Simulation summary

crystal  space group  case  functional  result
SrHfO3  Pnma  (010) surface  DFT-r2SCAN  surface energy per unit area 1.32 J m⁻²
Li₂LaBiTe  R3̄m  -  r2SCAN+D4  bulk modulus K 21 GPa